triclinic SeOF2 (seleninyl difluoride) [P1, No. 1]; HSE06+D3(BJ) (remark: without LO-TO splitting); top zone-centre optical mode 1042 1/cm
trigonal Zr3Se4Te2 [P3m1, No. 156]; r2SCAN+D3(BJ) (remark: without LO-TO splitting); top zone-centre optical mode 254 1/cm
trigonal Nb2TiPtS8 [P3m1, No. 156], +2.4% equibiaxial strain in (0001), other strain components zero; r2SCAN+D3(BJ) (remark: without LO-TO splitting); top zone-centre optical mode 382 1/cm
hexagonal Pd5Co [P-62m, No. 189]; MEAM (force field) (remark: without LO-TO splitting); top zone-centre optical mode 245 1/cm